Simulation summary

With DFT-HSE06, we obtain for Se_O (site 3 of 6) in ZnIn2VO6 (space group P1) (on 1 of 18 sublattice sites) a theoretical widest gap near the Fermi level of 2.489 eV, a theoretical gap between filled and empty levels of 2.489 eV, a net spin moment of the cell of 3 μB and a largest spin moment on one atom of 0.819 μB.

Calculations on a (10-10)-oriented surface of SrZnO2 (strontium zinc oxide) (space group P3121) (16.3 Å thick) with DFT-HSE06 yield an ionization energy of 5.2 eV.